Computed values

Compound & Space group & Functional & Result \\
\hline
rhombohedral Tl2Ga2AlN5 & R3m, no. 160 & r2SCAN & lowest optical phonon frequency at Γ (imaginary shown as negative) 38.70 cm⁻¹ \\
orthorhombic PbGe3Si6 & Imm2, no. 44 & PBEsol & ΔHf 0.1 eV/atom \\